Computed values

K6TlF12 (R-3, No. 148) by r2SCAN meta-GGA → theoretical direct gap Eg^dir 1.46 eV, theoretical fundamental gap including spin–orbit effects 1.42 eV
Cu3ReBr2F6 (C2/m, No. 12) by HSE06 hybrid DFT → theoretical direct gap Eg^dir 0.29 eV
InAsO4 (I4_1/amd, No. 141) by HSE06 hybrid DFT → theoretical direct gap Eg^dir 3.86 eV, theoretical fundamental gap including spin–orbit effects 3.86 eV
KF4 (P4/mbm, No. 127) by HSE06 hybrid DFT → theoretical direct gap Eg^dir 4.03 eV, theoretical fundamental gap including spin–orbit effects 4.03 eV